* WSTe in Aem2, orthorhombic, at the lattice parameters of HfSTe: BEEF-vdW electronic density of states near the Fermi level (within about 0.2 eV) 0.528 states/eV per atom
* Cu2NiO2 in C2/c, spins parallel: PBEsol+SOC max. atomic spin moment ms 1.326 μ_B, maximum on-site orbital magnetic moment (absolute value) 0.144 μ_B
* ordered Sn0.5Si0.5C3 in Amm2, orthorhombic: HSE06 calculated band gap 0.00 eV
* MgInAsSe in R3m, rhombohedral: r²SCAN formation enthalpy -0.87 eV per atom
* ordered GeSe0.25Te0.75 in Pmc2_1, orthorhombic, +3% biaxial strain parallel to (001): rev-vdW-DF2 calculated lowest direct bandgap 0.628 eV
* MgHgCdS3 in P3m1: r²SCAN effective mass of electrons 0.13 mₑ
* AgCu8In3 in R3m: BEEF-vdW electronic density of states near the Fermi level (within about 0.4 eV) 0.367 states/eV per atom
* K2LaYO4 in P2/m, monoclinic: SCAN0 strong-absorption onset (α = 10 μm⁻¹) 6.760 eV, optical reflectivity at a wavelength of 589 nm 7.786 %, refractive index at 589 nm 1.774, k at 589 nm 0.000, refractive index at 193 nm 2.188, k at 193 nm 0.040
* FeZnPb2O6 in R3, rhombohedral: PBEsol+DMFT largest persistent d-electron local moment in the paramagnet 4.643 μ_B, max. d-shell μ_inst 4.683 μ_B
* BaZrSe3 in I4/mcm, tetragonal: HSE06 calculated lowest direct bandgap 1.465 eV
* Ru3IrNiAl5 in P4mm: PBEsol (remark: without LO-TO splitting) highest Γ-point phonon frequency 394 1/cm
* Mn2CSb in P6_3/mmc, hexagonal: PET-OMat-S (machine-learned potential) modulus of rigidity (Hill average) 34.24 GPa, Young's modulus (Voigt–Reuss–Hill average) 93.21 GPa, single-crystal elastic constant C11 192.7 GPa, single-crystal elastic constant C12 93.98 GPa, single-crystal elastic constant C13 66.87 GPa, single-crystal elastic constant C33 171.7 GPa
* Ti2Br5Cl in Amm2, on the lattice of Zr2Br5Cl: r²SCAN net spin moment 0.25 Bohr magnetons per atom
* Sc3Ga3WO12 in R3, rhombohedral, at the lattice parameters of Sc3In3WO12: GW (G0W0@r2SCAN) calculated band gap 4.91 eV
* α-WO3 in P4/nmm, tetragonal: HSE06@PBE calculated lowest direct bandgap 2.209 eV [observed: WO3 (P21/c): smallest direct gap 3.5 eV (direct optical gap, photoelectrochemical)]
* PF5 in P4/n, tetragonal: optB88-vdW effective mass of electrons 1.12 mₑ
* La6Al2NO in Fm-3m, cubic: r²SCAN cell length a 10.12 angstrom, crystallographic density Dx 5.870 g/cm³, nearest-neighbor distance averaged over all atoms 2.729 angstrom, shortest O nearest-neighbour distance 2.552 angstrom, maximum distance from O to its first-shell neighbors 2.552 angstrom
* Sc5AsBi4 in Immm, orthorhombic: PET-OMat-S (machine-learned potential) modulus of rigidity (Hill average) 29.98 GPa, Young's modulus (Voigt–Reuss–Hill average) 77.29 GPa, Poisson's ratio (Voigt–Reuss–Hill average) 0.289, longitudinal sound velocity vl (polycrystalline) 3.739 km s⁻¹, transverse elastic wave velocity in the polycrystal 2.037 km s⁻¹, elastic Debye temperature θD 228.0 K
* VW3S3Se5 in P3m1, trigonal: rev-vdW-DF2 electronic density of states near the Fermi level (within about 0.4 eV) 0.194 states/eV per atom, spin polarisation near the Fermi level -5.26 %, max. atomic spin moment ms 0.781 μ_B
* A15 Mo3Al: r2SCAN+rVV10 electronic density of states near the Fermi level (within about 0.2 eV) 0.446 states/eV per atom
* In7P4As3 in R3m, R3m order with 43% unlike pairs: SevenNet-l3i5 (machine-learned potential) total energy with respect to the R3m configuration with 29% unlike-atom pairs -4.262 meV/atom
* ordered Mg0.8Hg0.2Se in R-3m, rhombohedral: PBEsol (remark: doubtful: the gap is so narrow that the bands may be inverted) effective mass of electrons 0.28 mₑ
* SrAu2Al2 in P4/nmm: PBEsol incompressibility 83 GPa
* PtLi7 in Fm-3m, cubic, +3% biaxial strain parallel to (001): HSE06 calculated band gap 0.00 eV